Simulation summary

A vanadium substitutional on Ga in monoclinic Ga₂O₃ (charge +1, spin 1/2, on the Ga site with 6 O at a mean 2.00 Å, about Cs symmetry, nucleus: Ga with 4 O at 1.83 to 1.88 Å, 3.47 Å from the atom with the most spin, mean of 2 alike) was studied in hybrid DFT (HSE06), where its nuclear quadrupole coupling constant (NQCC) of gallium-69 equals 17.9 MHz, its η equals 0.46 and its integrated spin magnetization in the atom's Voronoi volume equals 0.000 electrons. The Sc–N complex (Sc_Ga–Nᵢ) in GaN (charge 0, spin 1/2, about C1 symmetry, nucleus: Ga with 4 N at 1.91 to 1.96 Å, 4.39 Å from the atom with the most spin) was studied in hybrid DFT (HSE06), where its nuclear quadrupole coupling constant (NQCC) of gallium-69 equals 7.49 MHz, its η equals 0.37, its integrated spin magnetization in the atom's Voronoi volume equals 0.002 electrons, its integrated s spin density inside the atomic PAW sphere equals 0.001 electrons and its integrated p spin density inside the atomic PAW sphere equals 0.002 electrons. Within r2SCAN on HSE06 geometries, Ga on Si's site next to S on C's site in 4H-SiC (P63mc) (4H polytype, charge 0, spin 1/2, on the hexagonal site of C and the hexagonal site of Si, about C1 symmetry, nucleus: Ga with 3 C at 1.94 to 1.95 Å and 1 S at 2.28 Å, part of the defect, 3.63 Å from the atom with the most spin) (remark: may not be the lowest state of this charge; the cell is far too small for this state; sensitive to the k-mesh) is found to have a nuclear quadrupole coupling constant (NQCC) of gallium-69 of 68.7 MHz and an integrated spin magnetization in the atom's Voronoi volume of 0.000 electrons.